Computed values

Calculations on a Ge-on-Sn substitution in PtAu2Sn3 (R-3c, No. 167) (1 in 12) with hybrid DFT (HSE06) yield a substitution energy of 0.6 eV.